DFT results

| Crystal | Symmetry | Method | Result |
|---|---|---|---|
| orthorhombic ZrSeS | Imma | PET-OMAD-S (machine-learned potential) | polycrystalline shear modulus in the Voigt-Reuss-Hill approximation 24.56 GPa; Hill-averaged Young's modulus 60.69 GPa; ΔH$_{mix}$ relative to ZrS$_{2}$ (Fd$\bar{3}$m) and ZrSe$_{2}$ (Fd$\bar{3}$m) -1.145 meV per atom; Poisson's ratio (Voigt–Reuss–Hill average) 0.236; longitudinal sound velocity v$_{l}$ (polycrystalline) 3.873 km/s; polycrystalline transverse sound velocity 2.278 km/s |
| monoclinic Hg$_{8}$MgCdSe$_{8}$Te$_{2}$ | C2 | PET-MAD-S 1.6+D3(BJ) (machine-learned potential) | polycrystalline shear modulus in the Voigt-Reuss-Hill approximation 12.28 GPa; Hill-averaged Young's modulus 33.88 GPa; maximum phonon frequency at Γ (simulation cell) 280.2 cm^-1; ΔH$_{mix}$ relative to Hg$_{4}$CdSe$_{4}$Te (Imm2) and Hg$_{4}$MgSe$_{4}$Te (Imm2) 0.264 meV per atom; Poisson's ratio (Voigt–Reuss–Hill average) 0.379; longitudinal sound velocity v$_{l}$ (polycrystalline) 2.947 km/s |
| ZnPb3Se4 | Pm-3m | DFT (PBEsol) | polycrystalline shear modulus in the Voigt-Reuss-Hill approximation 27.58 GPa; Hill-averaged Young's modulus 71.06 GPa; maximum phonon frequency at Γ (simulation cell) 118.3 cm^-1; Poisson's ratio (Voigt–Reuss–Hill average) 0.288; longitudinal sound velocity v$_{l}$ (polycrystalline) 3.420 km/s; polycrystalline transverse sound velocity 1.865 km/s |
| triclinic Co$_{4}$Pt$_{6}$Ni$_{2}$CuAu$_{3}$ | P1 | MACE-MPA-0 (machine-learned potential) | polycrystalline shear modulus in the Voigt-Reuss-Hill approximation 60.65 GPa; Hill-averaged Young's modulus 165.6 GPa; maximum phonon frequency at Γ (simulation cell) 244.8 cm^-1; ΔH$_{mix}$ relative to Co$_{2}$Pt$_{3}$NiCu$_{2}$ (C2/m) and Co$_{2}$Pt$_{3}$NiAu$_{2}$ (C2/m) 0.933 meV per atom; Poisson's ratio (Voigt–Reuss–Hill average) 0.365; longitudinal sound velocity v$_{l}$ (polycrystalline) 4.255 km/s |